Computed values

Within r2SCAN+rVV10, Nb2S4IBr3 (Cm) is found to have a theoretical density of 4.61 g cm⁻³, a formation energy with respect to competing phases of 149 meV/atom and an E_coh of 3.98 eV per atom.